Calculated properties

| Formula | Space group | System | Method | Remark | net spin within the atom's Voronoi cell [electrons] |
|---|---|---|---|---|---|
| β-silicon nitride | - | C_Si–C_N center, charge +2, spin 1/2, on the N site with 3 Si at a mean 1.73 Å, about Cs symmetry, nucleus: C with 1 N at 1.44 Å, 1 C at 1.47 Å and 1 Si at 1.95 Å, part of the defect and with the most spin | r²SCAN on HSE06 geometries | - | 0.766 |
| α-quartz silica | #154 | V_Si–C_Si center, charge -3, spin 1/2, about C1 symmetry, nucleus: Si with 4 O at 1.58 to 1.65 Å, 3.59 Å from the atom with the most spin | r²SCAN on HSE06 geometries | HSE06, which gave the structure, may spread the hole too far | 0.013 |
| 4H-SiC | P63mc | Cl on C's site next to interstitial O, 4H polytype, charge 0, spin 1/2, on the quasi-cubic site of C, about Cs symmetry, nucleus: C with 4 Si at 1.85 to 1.89 Å, 1.85 Å from the atom with the most spin, mean of 2 alike | r²SCAN on HSE06 geometries | - | 0.036 |
| diamond cubic silicon | - | In_Si–Al_Si center, charge -1, spin 1/2, about C3v symmetry, nucleus: Si with 4 Si at 2.35 to 2.36 Å, 7.92 Å from the atom with the most spin, mean of 3 alike | PBEsol on HSE06 geometries | - | 0.014 |
| baddeleyite-type hafnium oxide | - | C_O–C_O center, charge +1, spin 1/2, on the O site with 3 Hf at a mean 2.08 Å and the O site with 3 Hf at a mean 2.08 Å, about C1 symmetry, nucleus: C with 1 C at 1.30 Å and 3 Hf at 2.29 to 2.62 Å, part of the defect and with the most spin | r²SCAN on HSE06 geometries | - | 0.266 |